1. H-covered Si0.5Ge0.5(100) surface (2×1, 1 H on each dimer atom), etch step (*Ge)2SiH2 → the surface without it + SiH2(g) (SiH2 leaving; once the site has reacted with 1 H2), at the Si that starts bonded to H at 1.49, H at 1.49, Ge at 2.38 and Ge at 2.38 Å, whose 2.38 Å bond breaks, 1.22 nm² cell: r²SCAN+rVV10 (remark: one random arrangement of the alloy) change in outward dipole moment per cell after the reaction step and removal of any gaseous product, relative to the surface before the step -0.05 e Å